First-principles data

crystal  symmetry  method  remark  magnetization M [μB per atom]
TlFeBr3  Amm2  DFT-PBE  -  0.00
LaAc3Fe4O12  Im-3, No. 204  r2SCAN+U  -  0.00
Na2Mn2O(AsO4)2  Cm, No. 8  r2SCAN+U  -  0.00
ScTi2Zn2  I4/mmm, No. 139  DFT-PBE  -  0.00
LaSbOSe2  P21/m, No. 11  DFT (r2SCAN)  -  0.00
KMnHO  Cc, No. 9  r2SCAN+rVV10  -  0.00
Ba3LaBi2  P4/mmm, No. 123  DFT-PBE  -  0.00
EuPd3  Pm-3m, No. 221  DFT-PBE  -  1.62
TaBO4  I41/amd, No. 141  DFT-PBE  -  0.00
PbS2  I4/mcm, No. 140  DFT (r2SCAN)  -  0.00
SrSeO3  P21/c  DFT-PBE  -  0.00
Sr9Mn2Bi6O2  P4mm, No. 99  DFT (r2SCAN)  -  0.00
KZnSb  P-6m2, No. 187  HSEsol  -  0.00
BaAg2O2  I41/amd  r2SCANh  -  0.00
MnOs2O6  R3, No. 146  r2SCAN+U  -  0.56
CeNiBC  P4/nmm, No. 129  DFT (r2SCAN)  the magnetic order is undecided  0.09
KRh2Zn2B  P4/mmm, No. 123  DFT (r2SCAN)  -  0.00
ThIn  I41/amd, No. 141  DFT (r2SCAN)  -  0.15
Zn4TlAs3  Amm2, No. 38  DFT (r2SCAN)  -  0.00
MnSe2O5  C2/c, No. 15  r2SCAN+U+rVV10  -  0.00
CsMnFeP2  Cmme, No. 67  r2SCAN+rVV10  -  0.00
V2SiO4  P-3m1, No. 164  DFT (r2SCAN)  -  0.00
ZrCo2Be  Fm-3m  DFT (r2SCAN)  -  0.00
Pa3Ge7Si2  Amm2, No. 38  DFT (r2SCAN)  -  0.00